Calculated properties

## Au1 Co1 Ge2 [Pmn2₁], under uniaxial strain of -3% in the [100] direction
PBE results
maximum distance from Au to its first-shell neighbors: 3.177 angstrom
average transverse strain: 1.313 %

## Co1 Cu6 O4 [P4₂/nmc]
PBE+U results
length of lattice vector a: 7.069 angstrom
lattice constant c: 5.327 angstrom

## Al1 Ga2 La1 O6 [R3]
PBEsol results
formation energy: -2.54 eV/atom

## As1 Cd2 Cl1 [P3m1], +2% equibiaxial strain in (0001)
optB86b-vdW results
elastic strain energy: 5.268 meV per atom
average in-plane normal stress (+ tensile, − compressive): 1.476 GPa